Computed values

Cu substitution for Si at the Si-terminated CoSi2(111) ∥ bcc Ta(110) CSL interface, ground-state site, 1 solute atom / 1.22 nm², 5:8 surface-cell match, in-plane rotation 24.7°, strain in Ta 0.5% and -1.5% by r²SCAN (remark: an idealized interface, with no sites tried inside the Ta) => nearest Si neighbor distance of the Cu solute 2.35 Å, nearest Co neighbor distance of the Cu solute 2.44 Å, Q_Bader(Cu solute) -0.08 e, Cu solute Voronoi volume 12.9 Å^3
the gas-phase ligand exchange ZrF4 + SiH2Cl2 → ZrHF3 + SiHCl2F by PBE0-D3(BJ)//ωB97X-D3(BJ) (remark: not checked against measurements) => enthalpy of the singlet transition state for step 2 of 2 relative to the separated reactants at 298 K 66.6 kJ/mol
Al(CH3)Cl2* → Al(CH3)Cl* + Cl* on Co(0001) by harmonic transition-state theory on rev-vdW-DF2 (remark: this method missed its lab check on barriers; further bonds break past the saddle) => log10 of the probability of reaction per surface impingement from the gas at 300 °C 0.0
interstitial H in amorphous In-W-O with an In/W atomic ratio of 14/1, 156-atom model no. 3, EF = E_CBM, chemical potential from ½H2 by HISS (remark: a learned potential made the glass; not checked against measurements) => defect formation energy at the lowest-energy site, q = +1 -1.28 eV, E_form at the most stable site (q = -1, hydride only for q = -1) 0.48 eV, ΔEf of OH adjacent to two trapped electrons at its lowest-energy site (q = -1) 0.25 eV
(V_S + F) near the interface of monolayer MoS2 with an overlying amorphous SiO2 film, 1.5 Å from interface 1, on the MoS2 monolayer side by TASK (remark: one site in one model; one charge is only metastable; the same calculation in HSE06 missed its lab check) => Et − EV (0/-1, ML MoS2) 1.78 eV
(111) BaF2 surface, reaction Ba(CO)2* + 2 F* → Ba vacancy + BaF2(CO)2(g) at a top Ba atom (originally bonded to 7 F), periodic surface cell, 1.48 nm² in area by ωB97M-V//r2SCAN+rVV10 (remark: not checked against measurements; a state may be metastable) => desorption energy of the volatile etch product 6.09 eV
polar Pca2₁ ZrO2 with cation-site fractions of 3.12% Mg and 6.25% Ta, zero stress, one Zr29Ta2MgO64 SQS supercell, coherent switching path through the t-phase by HSE06 on r2SCAN+rVV10 geometries (remark: not checked against measurements) => barrier height for polarization switching 37.6 meV per formula unit
HfO2 (#29), C_O, O site, CN = 4 (Hf), d_avg = 2.18 Å, M = 0 μB (q = +2), 1 μB (q = +1), metastable at q = +1 by HISS (remark: it has rearranged away from the named sites; such values missed their lab check) => Eem^vert (e⁻ capture, initial q = +2) 0.55 eV, vertical defect-to-conduction-band transition energy, initial charge +1 3.06 eV, vertical emission energy for radiative capture of a hole by the defect in charge state +1 3.91 eV, vertical optical transition energy for hole ionization at q = +2 6.42 eV
a-GaZnO (Ga:Zn = 1:2), Zn atom (bonded to 3 O at 1.83 to 1.94 Å), defect-free, melt-quenched sample 4 by LAK on r2SCAN geometries (remark: such values missed their lab check; a learned potential made the glass) => C_Q (e²qQ/h) of ⁶⁷Zn 54.1 MHz
a-InGaO (In:Ga = 1:1), O atom (bonded to 1 In and 2 Ga; 3.43 Å from the defect) at an O vacancy (charge +2; the missing O was bonded to 1 In and 2 Ga; nearest metals Ga at 1.7 Å, Ga at 1.8 Å, In at 2.1 Å, Ga at 2.9 Å and Ga at 3.2 Å) by LAK on r2SCAN geometries (remark: such values missed their lab check; a learned potential made the glass; includes a lasting rearrangement of the glass) => ¹⁷O C_Q 5.62 MHz
BN (#216), (V_B + H_i) complex, charge -2, C3v symmetry, atom: the defect's H, with 1 N as neighbours by r²SCAN => Einstein frequency along the stiffest axis (all other atoms fixed) 2778 cm^-1, Einstein-oscillator wavenumber ν̃_E for one atom vibrating along its second-stiffest axis in an otherwise rigid lattice 1174 cm^-1, single-atom vibrational frequency in the softest direction with all other atoms frozen 1152 cm^-1
amorphous InGaZnO4 (cooled at 270 K/ps), In atom (bonded to 6 O; 3.85 Å from the defect) at an O vacancy with one H 4.6 Å away (charge +1; as H on metal; the missing O was bonded to 1 In and 3 Zn; the metals nearest to the vacant site are Zn at 1.9 Å, Zn at 2.3 Å, In at 2.6 Å, Zn at 2.9 Å and Ga at 3.2 Å) by r²SCAN (remark: such values missed their lab check, which had only other elements; a learned potential made the glass; includes a lasting rearrangement of the glass) => ¹¹⁵In quadrupole coupling C_Q (eQV_zz/h) 253 MHz, η (EFG) 0.46
Ir(C2H4)2Cp adsorbed on Ir(211) precovered with 7.7 CO per nm², slab area 1.82 × 10⁻¹⁴ cm² per cell by RPBE//rev-vdW-DF2 (remark: the same calculation in rev-vdW-DF2 missed its lab check on clean surfaces; it binds differently on the clean surface) => weakening of adsorption relative to the clean surface (positive if weaker) 4.30 eV
volume diffusion of Zr in BCC Mo by RPBE (remark: the same calculation in r2SCAN missed its lab check) => overall diffusion activation energy (migration plus any defect formation) 3.89 eV
H-decorated O vacancy near the SiO2/Si(001) interface in model 3, in the silicon, 0.3 Å away from interface 1 by r²SCAN (remark: one site in one model; not checked against measurements) => E_bind of H (isolated-atom reference, positive = stable against loss of the atom), same charge 0 with and without the atom 1.82 eV, binding energy Eb with respect to a free H atom (EF at the Si VBM, Eb > 0 if bound) 2.39 eV, energy required to remove H as a free atom with EF at the center of the Si bandgap 2.01 eV, H binding energy with respect to the isolated atom, Fermi energy at the conduction-band edge of Si (positive if binding is favourable) 2.08 eV
W(110) precovered with 0.5 ML O in threefold hollow sites (2×1), with 14.2 Cl/nm² then adsorbed, removal of one surface atom as WO2Cl2(g), periodic surface cell, 1.13 nm² in area by RPBE//r2SCAN+rVV10 (remark: not checked against measurements; a rebuilt layer, which a real surface needn't reach; an upper bound) => ΔE_removal at the most favorable site found, with any ligands drawn from the surface -0.70 eV
IrSi (#62), Pt_Si by RPBE on r2SCAN geometries (remark: not checked against measurements) => Pt impurity formation energy, referenced to bulk Pt and bulk Si 2.78 eV
Si0.5Ge0.5(100)-(2×1), with one H on each dimer atom, etch step H2O2(g) → H2O (near the surface, with no covalent bond to it) + O (on its neighbour Si and a further Si), with the surface's Si-Si parted (the first reaction of H2O2 near the Ge-Si back bond of (*Si)2(*SiH)GeH), near the site: one Si atom starts bonded to Si at 2.35, Ge at 2.38, Ge at 2.40, Ge at 2.41 Å, 1.22 nm² cell by HSE06-D3(BJ)//r2SCAN+rVV10 with a ωB97M-V cluster correction (remark: r2SCAN+rVV10 missed its lab check on barriers; another bond may react more easily; one random arrangement of the alloy) => Ea from the adsorbed state 1.19 eV, saddle-point energy relative to the separated reactants 0.93 eV, Ea,rev 6.13 eV, overall barrier (largest rise from any state to a later one) 1.19 eV
β-Si3N4(0001) with a mixed termination of 6.0 NH2 nm⁻² and 6.0 NH nm⁻², etch step (*N)SiF3 + HCl(g) + NH3(g) → *NH + NH3(g) + SiClF3(g) (HCl breaking the last Si-N back bond, with NH3 as the proton's relay; once the site has reacted with 2 HF), simulation box with 1.50 nm² in-plane area by transition-state theory on HSE06-D3(BJ)//r2SCAN+rVV10 with a ωB97M-V cluster correction (remark: r2SCAN+rVV10 missed its lab check on barriers; a higher saddle may lie on the way; a proton is already shared or passed in the adsorbed state; the products lie above the transition state) => log10 of the rate constant in s⁻¹ for reaction from the adsorbed state at 25 °C -10.4, log10 of the rate constant in s⁻¹ for reaction from the adsorbed state at 250 °C -0.7, log10 of the rate constant in s⁻¹ for reaction from the adsorbed state at 600 °C 4.5
Si (#194), hexagonal-diamond structure, in shear on (0001) along [2-1-10], other stresses relaxed by PBEsol => true shear stress τ at γ = 21% 7.48 GPa, true shear stress τ at γ = 23% 7.59 GPa, true shear stress τ at γ = 24.5% 7.52 GPa, true shear stress τ at γ = 26.2% 7.32 GPa, true shear stress τ at γ = 28% 7.02 GPa
AlN(0001), with three F for every four top Al atoms, surface Al atom (bonded to F and 3 N; 1.7 Å below the adsorbate-free surface's top heavy atom) beside intact adsorbed acetic acid, coverage 1.00 per nm² by r2SCAN ΔSCF on r2SCAN+rVV10 geometries (remark: its lab check passed, but had no case like this; the slab has an unscreened polarization field; a bond of the surface opens) => final-state contribution to the Al 2p3/2 core-level shift relative to the substrate peak 0.43 eV
α-cristobalite SiO2(101) with a single-silanol density of 4.9 nm⁻², reaction Ga-O-H* + ZrCl4 → Ga-O-ZrCl3* + HCl (next cycle's ligand exchange; following O-H* + GaMe3 → O-GaMe2* + CH4 and then O-GaMe2* + H2O → O-GaMe(OH)* + CH4 and then O-GaMe(OH)* + H2O → O-Ga(OH)2* + CH4; the grafted Ga is bonded to one O and one OH of the surface), simulation box cross-sectional area: 1.63 nm2 by rev-vdW-DF2//r2SCAN+rVV10 (remark: not checked against measurements; the starting surface has a lower form) => reactant adsorption energy (negative if bound) -1.50 eV, ΔE from infinitely separated reactants to infinitely separated products -0.34 eV, E(separated products) − E(separated reactants) at the best site found -0.52 eV, energy change on going from infinitely separated reactants to surface-bound products, before any desorb -0.61 eV, gaseous product desorption energy 0.28 eV
adsorbate-free Cu(100), surface Cu atom (bonded to 8 Cu, and to Cl and Mo of the adsorbate; level with the adsorbate-free surface's top heavy atom) beside intact adsorbed MoO2Cl2, surface concentration Γ = 0.99 nm⁻² by r2SCAN on r2SCAN+rVV10 geometries (remark: at best metastable, as a reacted form is lower) => ground-state partial charge on Cu from Bader analysis 0.01 e, Cu Bader charge (core-hole state, incl. hole charge) 0.51 e
[1-210] symmetric tilt grain boundary with boundary plane (10-16) in hcp Zr by PBEsol + Landauer transport (remark: the same calculation in r2SCAN missed its lab check; the boundary changed form in its last relaxation) => ASR (area-specific resistance) 2.46 fΩ m², mean electron reflectivity 61.1 %, Landauer conductance per unit area 0.2483 ×10¹⁵ S/m²
the aqueous cleavage of the Hf-O bond of Hf(OH)3-OTi(OH)3 (a cluster model of doped or mixed HfO2) by H2O2 (keeping its O-O bond), 3 further explicit waters, etchant at 1 mol/L, a path on which the metal first binds the new group by ωB97M-V/SMD//B3LYP-D4 (remark: this method missed its lab check; includes the metal's uptake of water; the metal may hold too few waters; forms with a further bridge, which can be much lower, were left out) => electronic energy of transition state 1 (hafnium–oxygen bond formation) referenced to the infinitely separated reactants -101.4 kJ/mol, electronic energy of TS2 (H transfer) relative to the separated reactants -112.6 kJ/mol, electronic energy, with respect to the isolated reactants, of the second intermediate with the bond unbroken and a new group other than H2O bound to the metal centre -150.5 kJ/mol, E_rel of TS3 (2 H transfers, electronic energy, zero at isolated reactants) -91.5 kJ/mol
threefold-coordinated Si atom with one dangling bond and three C neighbours, near the interface between SiO2 and the polar (0001) and (000-1) faces of 4H-SiC (model no. 3), 0.6 Å into the 4H-SiC from interface 1, the Si face, (0001), of 4H-SiC against SiO2, total charge -1, reaction: Si-H + H in a bond of the channel → bare Si + H2 by HSE06 (remark: one path at one site in one model; the bonds that change differ from those named; this method missed its lab check) => forward reaction barrier 1.60 eV, activation energy of the reverse reaction 0.93 eV, ΔE = E_final − E_initial 0.68 eV
GaF3(01-12) at its sixfold site, reaction Ga* + 3 F* + 2 C2H6(g) → Ga vacancy + GaF(C2H5)2(g) + 2 HF(g) at a top Ga atom (originally bonded to 6 F), 2.01 nm² cell by r2SCAN+rVV10 (remark: this method missed its lab check on which materials etch) => net reaction energy per atom removed 6.42 eV
reaction H2* → 2 H* on Ru(10-15) precovered with 2.4 Me-amd per nm², 1.69 nm² cell, Me-amd: N,N'-dimethylacetamidinate by rev-vdW-DF2 => hydrogen–hydrogen distance in the transition structure (bond being broken) 1.10 Å, magnitude of the TS imaginary frequency with the slab atoms held fixed 618 cm^-1, net Bader charge of the adsorbate at the transition state -0.17 e, zero-point vibrational energy correction to the forward reaction barrier -0.03 eV
ScAl3 (#221), vacancy-mediated migration of Be, replacing aluminum, with an aluminum-site vacancy as its partner by r²SCAN (remark: not checked against measurements) => Eb(solute–vacancy), with Eb > 0 for attraction -0.05 eV
the reaction Rh(C2H4)2(Cp)* → Rh(cyclo[CCHCHCHCH])(C2H4)2* + H* on Rh(211) precovered with 1.7 (Cp) per nm², 1.78 nm² cell by r2SCAN+rVV10//rev-vdW-DF2 (remark: the same calculation in rev-vdW-DF2 missed its lab check on clean surfaces' barriers; the layer rearranges into a higher form than its reference, and a lower one may exist; an adsorbate's ring lies on the surface, and has nearly left its metal; an adsorbed state may be short-lived; the search may have missed a lower arrangement of the layer; the slab's lower magnetic state isn't used) => activation energy (Ea) relative to the adsorbed reactant state 0.77 eV
Ge (#227), ordered alloy with indium at a site fraction x = 1/16 on the germanium sublattice, electrically neutral F-43m cell of Ge15In, shear loading along [11-2] on (111), fully relaxed apart from the imposed shear by HSE06 on r2SCAN geometries (remark: not checked against measurements; a rough estimate, from a coarse k-mesh; earlier instabilities weren't tested) => theoretical shear strength estimated at the r2SCAN peak-stress strain 5.82 GPa
gas-phase formation of Ta(CH3)F4 and In(CH3)2F from TaF5 and In(CH3)3 via ligand exchange by ωB97X-D3(BJ) => entropy of reaction at 298 K and 1 bar 7.1 J/(mol K), ΣZPE(products) − ΣZPE(reactants) 0.9 kJ/mol